magnesium aluminum nitride (Mg<sub>3</sub>Al<sub>3</sub>N<sub>5</sub>) in P2<sub>1</sub>/c, No. 14 | HSE06 | net magnetization: 0.00 μB/atom